Simulation summary

At the HISS level, an antimony atom occupying a boron lattice site (Sb_B) in cubic boron arsenide (spin-polarized, total moment 0 μB at charge state +2 and 1 μB at charge state +1) shows a configuration coordinate displacement ΔQ for the +2/+1 transition of 0.80 amu^½ Å and a largest shift in atomic position between the relaxed +2 and +1 charge states of 0.04 Å.